Calculated properties

With r2SCAN+rVV10, we obtain for Bi2 Ge3 Se6 (R3m) a magnetization M of 0.0 μ_B/atom.
Calculations on Nb2Ir2GeSi (P21/c) with r2SCAN yield a magnetization M of 0.0 μ_B/atom.
Calculations on Be3 Te4 Zn1 (I-42m) with r2SCAN yield a magnetization M of 0.0 μ_B/atom.
With r2SCANh, we obtain for Be8Cd8Ge16SbP31 (P1) a magnetization M of 0.0 μ_B/atom.
With r2SCAN, we obtain for Co5 Ga4 Mn1 (P4/mmm) a magnetization M of 0.5 μ_B/atom.
Calculations on K3TaTe2Se2 (Fmm2) with r2SCAN+rVV10 yield a magnetization M of 0.0 μ_B/atom.
With r2SCAN, we obtain for Ge17 N18 Ta1 Zr36 (P-6m2) a magnetization M of 0.0 μ_B/atom.
Calculations on HfTiNbC3 (Imm2) with r2SCAN yield a magnetization M of 0.0 μ_B/atom.
Calculations on rhombohedral LaGaO3 (R-3c) with HSE06 yield a magnetization M of 0.0 μ_B/atom.
Calculations on Br2 Na4 O1 (I4/mmm) with r2SCAN yield a magnetization M of 0.0 μ_B/atom.
With r2SCAN, we obtain for Ca11 In9 Pt4 (Cmmm) a magnetization M of 0.0 μ_B/atom.
Calculations on Au11 Sn1 Sr1 (C2/m) with r2SCAN yield a magnetization M of 0.0 μ_B/atom.
Calculations on Sc2Ni3IrSi4 (P4mm) with r2SCAN yield a magnetization M of 0.0 μ_B/atom.
Calculations on inverse spinel LiAl5O8 with HSE06 yield a magnetization M of 0.0 μ_B/atom.
With r2SCAN+rVV10, we obtain for Ag1 Se1 Y2 (Cmcm) a magnetization M of 0.0 μ_B/atom.
With r2SCAN+rVV10, we obtain for Pt2 Sc1 Si1 (Cmcm) a magnetization M of 0.0 μ_B/atom.
With r2SCAN+rVV10, we obtain for LiNbO3-type MgSnO3 a magnetization M of 0.0 μ_B/atom.
Calculations on Cu1 Ga2 Sc3 (P-3m1) with r2SCAN yield a magnetization M of 0.0 μ_B/atom.
Calculations on Ge1 Ir1 Ti1 (Pnma) with r2SCAN yield a magnetization M of 0.0 μ_B/atom.
Calculations on Ge1 Na1 O5 Ta1 (C2/c) with r2SCAN yield a magnetization M of 0.0 μ_B/atom.
Calculations on LaThCo4 (Pmmm) with r2SCAN yield a magnetization M of 0.0 μ_B/atom.
Calculations on Ag2ZnSiS4 (Pc) with r2SCAN yield a magnetization M of 0.0 μ_B/atom.
Calculations on Li1 O2 Tl3 (P-1) with r2SCAN yield a magnetization M of 0.0 μ_B/atom.
Calculations on Al1 Ni6 Ta1 (P63/mmc) with revTPSS yield a magnetization M of 0.0 μ_B/atom.
With r2SCAN+rVV10, we obtain for Au1 Br6 Cs2 Pd1 (I4/mmm) a magnetization M of 0.0 μ_B/atom.
With r2SCAN+U, we obtain for Ba3V2O7 (I4/mmm) a magnetization M of 0.0 μ_B/atom.
With r2SCAN, we obtain for B1 W2 (Cmcm) a magnetization M of 0.0 μ_B/atom.
With HSE06, we obtain for Mg2 P2 Sr1 (P-3m1) a magnetization M of 0.0 μ_B/atom.
With r2SCAN, we obtain for Mn1 Te2 (Pnnm) a magnetization M of 0.0 μ_B/atom.
Calculations on Fe1 P1 S1 (P21/c) with r2SCAN yield a magnetization M of 0.0 μ_B/atom.
Calculations on Al3 Ca2 Os1 (P63/mmc) with r2SCAN yield a magnetization M of 0.0 μ_B/atom.
With r2SCAN, we obtain for Fe8 Ru1 Se15 (R3) a magnetization M of 0.0 μ_B/atom.